Calculated properties

NiSi(010) (clean surface, Pnma indexing, b = shortest axis), surface Ni atom (bonded to 4 Si, and to In of the adsorbate; 0.1 Å below the adsorbate-free surface's top heavy atom; one of 2 alike) beside reacted InMe3 (split into CH3In (on Ni and Si) and 2 × CH3 (on Si)), coverage 0.89 per nm²; r2SCAN on r2SCAN+rVV10 geometries (remark: the thin slab distorts; the surface is metastable, as it has a lower form; other products may be lower); Bader charge of Ni (ground state): -0.51 e; Bader charge of Ni (with the core hole, counting its charge): -0.11 e; range of the initial-state Ni 2p3/2 shifts over the like atoms (highest less lowest): 0.10 eV
bare NiAl(110), surface Ni atom (bonded to 6 Al and 4 Ni, and to Al of the adsorbate; 0.2 Å below the adsorbate-free surface's top heavy atom; one of 2 alike) beside intact adsorbed AlEt3, coverage 1.08 per nm²; r2SCAN on r2SCAN+rVV10 geometries; Bader charge of Ni (ground state): -1.71 e; Bader charge of Ni (with the core hole, counting its charge): -0.85 e
isolated Ni atom on substrate-free single-layer h-BN with a 21.8° misorientation tilt boundary of pentagons and heptagons having homonuclear N-N bonds, where it lands from above; r2SCAN+rVV10; Bader charge of Ni: 0.69 e; Hirshfeld moment of Ni: 0.00 μB; net spin moment: 0 μB; shortest Ni-N distance: 1.73 Å